monoclinic MgTiF6 (C2/m)
functional: r2SCAN
formation energy: -3.77 eV atom⁻¹

orthorhombic NbSi (Pnma)
functional: PBEsol
formation energy: -0.63 eV atom⁻¹

rhombohedral Ag2Pd3Sn2 (R3m)
functional: HSE06
formation energy: -0.45 eV atom⁻¹

cubic TaMo (Fd-3m)
functional: HSE06
formation energy: -0.08 eV atom⁻¹

tetragonal Zr3C2N (I4/mmm)
functional: LDA
formation energy: -1.40 eV atom⁻¹

orthorhombic TiPtPd2 (Cmcm)
functional: r2SCAN
formation energy: -0.77 eV atom⁻¹

monoclinic YPb2BiO6 (C2/m)
functional: LDA
formation energy: -1.99 eV atom⁻¹

rhombohedral LiFeF6 (R-3)
functional: LAK
remark: doubtful: it includes the strain energy of another functional's geometry
formation energy: -2.32 eV atom⁻¹

tetragonal Sr2TiPtO6 (I4/m)
functional: LDA
formation energy: -2.75 eV atom⁻¹

CdB2SiO6 (R-3)
functional: r²SCAN+rVV10
formation energy: -2.49 eV atom⁻¹

tetragonal Ti2C (P42/mnm)
functional: PBEsol
formation energy: -0.70 eV atom⁻¹

monoclinic ordered Ba0.2Sr0.4Ca0.4O (C2/m)
functional: LDA
formation energy: -3.31 eV atom⁻¹

monoclinic ordered Ba1.5Sr0.5PtI (Pm)
functional: WC
remark: doubtful: it includes the strain energy of another functional's geometry
formation energy: -1.17 eV atom⁻¹

triclinic ordered AuInTe0.5Se1.5 (P1)
functional: LDA
remark: doubtful: it includes the strain energy of another functional's geometry
formation energy: -0.19 eV atom⁻¹

tetragonal MgIn2SnS4 (I-42m)
functional: r²SCAN+rVV10
formation energy: -0.73 eV atom⁻¹

monoclinic Sc4AsSbPBi (P2/m)
functional: HSE06
formation energy: -1.21 eV atom⁻¹

monoclinic Sr2Sb2O2S3 (C2/m)
functional: PBEsol+D3
formation energy: -1.81 eV atom⁻¹

monoclinic InSbO4 (P21/c)
functional: PBEsol
formation energy: -1.56 eV atom⁻¹

orthorhombic Pt2Rh3Au4 (Fmm2)
functional: LDA
remark: doubtful: it includes the strain energy of another functional's geometry
formation energy: 0.17 eV atom⁻¹

hexagonal NbO2 (P63/mmc)
functional: optB86b-vdW
remark: doubtful: it includes the strain energy of another functional's geometry
formation energy: -2.47 eV atom⁻¹
observed: Nb2O4 (I41/a): formation enthalpy -387.8 kcal/mol, or -2.803 eV/atom (298 K)

rhombohedral CdHg2Cu2Te5 (R3m)
functional: SOGGA11
formation energy: -0.15 eV atom⁻¹

tetragonal AuCu2PSe4 (I-42m)
functional: PBEsol
formation energy: -0.07 eV atom⁻¹

cubic AuAg (Fd-3m)
functional: HSE06
remark: doubtful: it includes the strain energy of another functional's geometry
formation energy: -0.04 eV atom⁻¹
observed: Ag0.5Au0.5 (alloy, Fm-3m): formation enthalpy -0.95 kcal/mol (solid solution)

rhombohedral ordered In0.8Al0.2P0.2Sb0.8 (R3m)
functional: r2SCAN
formation energy: -0.21 eV atom⁻¹

tetragonal Sc2TiGaC (P4/mmm)
functional: HSE06
formation energy: -0.75 eV atom⁻¹

Na2HgSiSe4 (I-42m)
functional: PET-OMat-S (machine-learned potential)
formation energy: -0.66 eV atom⁻¹

tetragonal Ag2ZnPbTe4 (I-4)
functional: HSE06
formation energy: -0.27 eV atom⁻¹

AgCu2Al (I4/mmm)
functional: SCAN+rVV10
formation energy: -0.14 eV atom⁻¹

rhombohedral In2GeS (R-3m)
functional: r²SCAN+SOC
formation energy: -0.20 eV atom⁻¹

RbKCd2Cl4Br2 (I4/mmm)
functional: r2SCAN
formation energy: -1.65 eV atom⁻¹

tetragonal Ti4IrCu3 (P4mm)
functional: HSE06
formation energy: -0.28 eV atom⁻¹

HfZr2Ti6CN2 (Cm)
functional: PBEsol
formation energy: -0.90 eV atom⁻¹